With HISS, we obtain for an N vacancy close to the Si3N4/Al0.25Ga0.75N interface for the two polar orientations of Al0.25Ga0.75N (2.3 Å into the amorphous Si3N4 from interface 2, the N face, (000-1), of Al0.25Ga0.75N against Si3N4, at a site bonded to 3 Si) (remark: one site in one model; shallow levels aren't counted; includes a wider rearrangement of the stack; the defect moves or rebonds away from this site) a thermodynamically stable charge state for EF at the Al0.25Ga0.75N valence band maximum of 3 e and a q(EF = E_CBM), Al0.25Ga0.75N of -1 e.

With TASK, we obtain for an N dangling bond (backed by three Ga) near the interface of SiO2 on the polar faces of Al0.25Ga0.75N (1.1 Å into the Al0.25Ga0.75N from interface 2, the N face, (000-1), of Al0.25Ga0.75N against SiO2) (remark: one site in one model; shallow levels aren't counted) a thermodynamically stable charge state for EF at the Al0.25Ga0.75N valence band maximum of 0.00 e and a q(EF = E_CBM), Al0.25Ga0.75N of -1 e.

With hybrid DFT (HSE06), we obtain for a Ga dangling bond (backed by three N) near the interface of Al2O3 on Al0.25Ga0.75N(0001) (0.8 Å into the Al0.25Ga0.75N from interface 1, the Ga face, (0001), of Al0.25Ga0.75N against Al2O3) (remark: one site in one model; shallow levels aren't counted) a thermodynamically stable charge state for EF at the Al0.25Ga0.75N valence band maximum of 1 e and a q(EF = E_CBM), Al0.25Ga0.75N of -1 e.